Simulation summary

Calculations on tin on the mercury site (SnHg) in ZnHgCdS3 (P21) (site fraction 1/6) with HSE06 (remark: doubtful: it includes the strain energy of another functional's geometry) yield a substitution energy of 0.63 eV.